{"formula": "luzonite-type In0.25Ga0.75N", "xc": "HSE06, with r2SCAN's spin-orbit correction", "computed photodiode band gap [eV]": 2.14}